hawleyite (CdS), N at an interstitial site / r²SCAN, against HSE06's band edges / E_C − E_D 0.66 eV / deepest defect transition level, from the nearer of the VBM and CBM 0.66 eV
Li4TaNb3O12 [R3], Ti on Nb's site / r²SCAN, against HSE06's band edges / E_C − E_D 3.80 eV / acceptor energy level E_A measured from the top of the valence band 1.23 eV / deepest defect transition level, from the nearer of the VBM and CBM 1.23 eV / defect-related photoluminescence (PL) peak energy 2.72 eV / classical barrier for nonradiative carrier capture 1.46 eV
cubic Cu3S4V [P-43m], Ni incorporated on the Cu sublattice / r²SCAN, against HSE06's band edges / E_C − E_D 1.62 eV / acceptor energy level E_A measured from the top of the valence band 1.25 eV / deepest defect transition level, from the nearer of the VBM and CBM 0.79 eV / E_peak of the acceptor emission 1.19 eV / classical barrier for nonradiative carrier capture 5.68 eV
alpha-quartz SiO2 [P3221], Cu on Si's site / r²SCAN, against HSE06's band edges / E_C − E_D 7.41 eV / acceptor energy level E_A measured from the top of the valence band 2.50 eV / deepest defect transition level, from the nearer of the VBM and CBM 2.86 eV / defect-related photoluminescence (PL) peak energy 4.04 eV / classical barrier for nonradiative carrier capture 4.65 eV
rhombohedral BiSb3Te6 [R-3m], I at an interstitial site / r²SCAN+rVV10, against HSE06's band edges / E_C − E_D 0.30 eV / acceptor energy level E_A measured from the top of the valence band 0.22 eV / deepest defect transition level, from the nearer of the VBM and CBM 0.22 eV
rhombohedral Al3GaO6 [R-3], P at an interstitial site / r²SCAN, against HSE06's band edges / E_C − E_D 2.14 eV / acceptor energy level E_A measured from the top of the valence band 4.74 eV / deepest defect transition level, from the nearer of the VBM and CBM 3.26 eV
tetragonal AgAlMg2Te4 [I-42m], Cu at an interstitial site / r²SCAN+rVV10, against HSE06's band edges / E_C − E_D 0.65 eV / acceptor energy level E_A measured from the top of the valence band 2.03 eV / deepest defect transition level, from the nearer of the VBM and CBM 0.65 eV
monoclinic Ba2O3Zn [C2/c], H at an interstitial site / r²SCAN, against HSE06's band edges / E_C − E_D 1.48 eV / deepest defect transition level, from the nearer of the VBM and CBM 1.48 eV / acceptor energy level E_A measured from the top of the valence band 2.93 eV / formation energy of interstitial H⁺ with the Fermi level at the valence band maximum (H2 gas reference) -1.36 eV
orthorhombic ErRbSe3Zn [Cmcm], Ge incorporated on the Se sublattice / r²SCAN+rVV10, against HSE06's band edges (remark: 4f levels left out) / E_C − E_D 2.37 eV
monoclinic O6SnTa2 [C2/c], N at an interstitial site / r²SCAN, against HSE06's band edges / E_C − E_D 2.09 eV / acceptor energy level E_A measured from the top of the valence band 1.10 eV / deepest defect transition level, from the nearer of the VBM and CBM 1.48 eV
trigonal Ca4O9Ta2 [P-3c1], Na at an interstitial site / r²SCAN, against HSE06's band edges / E_C − E_D 1.07 eV / deepest defect transition level, from the nearer of the VBM and CBM 1.07 eV / acceptor energy level E_A measured from the top of the valence band 5.48 eV
monoclinic N6Ta3Y [P21/m], C at an interstitial site / a hydrogen-like model (on r²SCAN's band mass) (remark: a hydrogen-like estimate) / E_C − E_D 0.00 eV
HfO2 [Pca21], interstitial Na / r²SCAN, against HSE06's band edges / E_C − E_D 0.89 eV / acceptor energy level E_A measured from the top of the valence band 5.20 eV / deepest defect transition level, from the nearer of the VBM and CBM 0.89 eV
tetragonal PbSnTe2 [P4/mmm], Cd at an interstitial site / r²SCAN+rVV10, against HSE06's band edges / E_C − E_D 0.00 eV
monoclinic BiS2 [C2/m], Ge incorporated on the S sublattice / r²SCAN+rVV10, against HSE06's band edges / E_C − E_D 0.75 eV / acceptor energy level E_A measured from the top of the valence band 1.08 eV / deepest defect transition level, from the nearer of the VBM and CBM 0.84 eV
cubic AlGa3P4 [P-43m], vanadium incorporated on the Al sublattice / r²SCAN, against HSE06's band edges / E_C − E_D 2.14 eV / acceptor energy level E_A measured from the top of the valence band 1.85 eV / deepest defect transition level, from the nearer of the VBM and CBM 0.45 eV
monoclinic CsGaH3 [C2/m], Zn incorporated on the Ga sublattice / r²SCAN, against HSE06's band edges / E_C − E_D 1.89 eV / deepest defect transition level, from the nearer of the VBM and CBM 1.89 eV / dopant acceptor ionisation energy from the valence-band edge 2.23 eV
rhombohedral AlAsCdSe [R3m], In incorporated on the Cd sublattice / a hydrogen-like model (on r²SCAN+rVV10's band mass) (remark: a hydrogen-like estimate) / E_C − E_D 0.02 eV / deepest defect transition level, from the nearer of the VBM and CBM 0.02 eV
monoclinic Ag2GeHgS2Se2 [C2], Ge on the S site / r²SCAN+rVV10, against HSE06's band edges / E_C − E_D 0.85 eV / deepest defect transition level, from the nearer of the VBM and CBM 0.23 eV / defect-related photoluminescence (PL) peak energy 0.00 eV / classical barrier for nonradiative carrier capture 0.03 eV
zinc-blende CdSe [F-43m], interstitial Na / a hydrogen-like model (on r²SCAN's band mass) (remark: a hydrogen-like estimate) / E_C − E_D 0.01 eV / deepest defect transition level, from the nearer of the VBM and CBM 0.01 eV
Sc2S3 [Fddd], N on S's site / r²SCAN, against HSE06's band edges / E_C − E_D 1.66 eV / acceptor energy level E_A measured from the top of the valence band 0.33 eV / deepest defect transition level, from the nearer of the VBM and CBM 0.33 eV / defect-related photoluminescence (PL) peak energy 1.15 eV / classical barrier for nonradiative carrier capture 0.59 eV
B4C [Cm], interstitial Mn / r²SCAN, against HSE06's band edges / E_C − E_D 1.97 eV / acceptor energy level E_A measured from the top of the valence band 2.84 eV / deepest defect transition level, from the nearer of the VBM and CBM 1.83 eV
Hg2CdTe3 [Cc], interstitial C / r²SCAN+rVV10, against HSE06's band edges / E_C − E_D 0.05 eV / deepest defect transition level, from the nearer of the VBM and CBM 0.05 eV
Cd2TeSe [P-4m2], As on Te's site / r²SCAN+rVV10, against HSE06's band edges / E_C − E_D 1.34 eV / acceptor energy level E_A measured from the top of the valence band 0.18 eV / deepest defect transition level, from the nearer of the VBM and CBM 0.18 eV / defect-related photoluminescence (PL) peak energy 1.05 eV / classical barrier for nonradiative carrier capture 2.33 eV